Computed values

reaction HCOOH* → HCO* + OH* on Ru(0001) precovered with 2.9 tmm per nm², 1.02 nm² cell, tmm: trimethylenemethane by harmonic transition-state theory on rev-vdW-DF2 (remark: this method missed its lab check on clean surfaces' barriers; any barrier to entering the layer is left out) -> log10 of the reactive sticking coefficient at 300 °C, neglecting site blocking by the layer -1.9
a free-standing (001) film of 6 cation layers cut from polar orthorhombic (Pca21) HfO2, polar axis c, 1×2 cell, with 2 × (OH⁻ added on the positive face and H⁺ added on the negative face), doped with 1 Y for Hf and 1 interstitial H per 52 Å² cell, dopants in the outermost cation layer at the polarization's negative face by LDA on r2SCAN+rVV10 geometries (remark: the same calculation in r2SCAN+rVV10 missed its lab check; includes a rearrangement of a face with the dopants in the middle) -> ΔE_seg of Y from the middle of the slab (favorable if < 0) -1.344 eV per Y
W substituting for Ni at the Σ5 (210)[001] symmetric tilt grain boundary in fluorite NiSi2, substituting for Ni on the boundary plane, one solute atom per 1.30 nm² by DFT-r2SCAN (remark: not checked against measurements) -> energy of the segregated solute minus that of the solute on a substitutional site in bulk NiSi2 -1.20 eV
reaction of SiHCl(OH)2 with H2O to form SiH(OH)3 and HCl in the gas phase by PBE0-D3(BJ)//ωB97X-D3(BJ) -> heat of reaction ΔH at 298 K -4.7 kJ mol⁻¹
amorphous In-Ga-Zn-O (In:Ga:Zn = 3:1:1), O atom (neighbours Ga at 1.84 Å (which has 3 O), In at 2.10 Å (6 O), In at 2.17 Å (5 O); 3.07 Å from the defect) at an O vacancy with one H 2.9 Å away (charge 0; as H on metal; the missing O was bonded to 2 In, 1 Ga and 1 Zn; the metals nearest to the vacant site are Ga at 1.6 Å, In at 2.2 Å, In at 2.3 Å, Zn at 2.4 Å and Ga at 3.2 Å) by DFT-r2SCAN (remark: a learned potential made the glass; the structure isn't a minimum in HSE06; it may ionize in a larger cell; this form is never the stable one in HSE06) -> atomic s spin population ρ_s in the PAW sphere 0.005 electrons, α minus β p-electron population in the atom's PAW sphere 0.048 electrons
the reaction Co(iPr-amd)2(g) + 24 N2O(g) → Co(s) + 12 CO2(g) + 4 HCN(g) + 15 H2(g) + 24 N2(g), iPr-amd: N,N'-diisopropylacetamidinate by ωB97M-V with measured sublimation enthalpies (remark: this method missed its lab check) -> enthalpy change of the reaction at 298 K -62.58 eV
GaN(10-10), with one NH2 on each top Ga and one H on each top N, surface N atom (bonded to 3 Ga, and to Ga of the adsorbate; 1.7 Å below the adsorbate-free surface's top heavy atom) beside the adsorbed product of the step N-GaMe2* + NH3 → N-GaMe(NH2)* + CH4 (earlier: GaMe3 binds at N-H and loses Me as CH4), coverage 1.01 per nm² by PBEsol ΔSCF on r2SCAN+rVV10 geometries (remark: its lab check passed, but had no case like this; the product may have lower forms) -> N 1s core-level binding energy (CLBE, from the surface's pre-adsorption vacuum level, aligned to one measured peak) 401.30 eV, N 1s chemical shift referenced to the substrate's own N 1s line 0.06 eV
gaseous CoCp(CO)(thf), name: carbonyl(cyclopentadienyl)(tetrahydrofuran)cobalt by G0W0@ωB97X-D3(BJ)//ωB97X-D3(BJ) (remark: not checked against measurements; a ground state's spin is unsure) -> binding energy of occupied level 31, counted from the highest, with levels of like energy grouped 18.2 eV, binding energy of occupied level 32, counted from the highest, with levels of like energy grouped 20.4 eV, binding energy of occupied level 33, counted from the highest, with levels of like energy grouped 20.4 eV, binding energy of occupied level 34, counted from the highest, with levels of like energy grouped 21.7 eV, binding energy of occupied level 35, counted from the highest, with levels of like energy grouped 24.4 eV, binding energy of occupied level 36, counted from the highest, with levels of like energy grouped 25.8 eV
AlSc in Pm-3m, substitutional Si on the Sc site (Si_Sc) by optB86b-vdW on r2SCAN geometries (remark: not checked against measurements; may not be converged with the cell's size) -> solution energy of Si relative to bulk Si and bulk Sc 1.40 eV
HfO2 in Pca21, In on Hf's site, charge -2, spin 1/2, about C1 symmetry by DFT-HSE06 (remark: this charge is never the stable one; the electron may be partly the host's own) -> net unpaired spin on all hafnium atoms combined 0.13 electrons, net unpaired spin on all indium atoms combined 0.43 electrons, net unpaired spin on all oxygen atoms combined 0.44 electrons
transition state 3 of OH⁻/N(CH3)4⁺ attack on the Si-Ge bond of the SiGe model cluster SiH(GeH3)2-GeH3 in water, 3 further explicit waters, etchant at 1 mol/L, its parts already together, associative path; at this point: H transfer by ωB97M-V/SMD//B3LYP-D4 -> partial charge on the central Si from IAO population analysis 0.75 e, IAO-derived partial atomic charge on the Ge being displaced -0.11 e
amorphous In-Ga-Zn oxide (In:Ga:Zn = 2:1:1), In atom (neighbours O at 2.09, 2.12 and 2.17 Å; H at 1.91 Å; nearest metal Ga at 3.17 Å; 1.71 Å from the defect) with the most spin in its sphere at an O vacancy holding one H (charge 0; as H on metal; the missing O was bonded to 2 In and 1 Ga; nearest metals In at 1.7 Å, Ga at 2.0 Å, In at 2.2 Å, Zn at 3.8 Å and In at 3.9 Å) by DFT-r2SCAN (remark: not checked against measurements; a learned potential made the glass; it may ionize in a larger cell; this method's Ga and In couplings were 30 to 70% too small in two measured radicals; the isotropic part lacks core polarization; this form is never the stable one in HSE06) -> a_iso(¹¹⁵In) 2303 MHz, ¹¹⁵In A-tensor principal value (smallest by absolute value) 2239 MHz, principal value of A(¹¹⁵In) with the second-largest magnitude 2245 MHz, ¹¹⁵In hyperfine coupling tensor principal component (largest in magnitude) 2425 MHz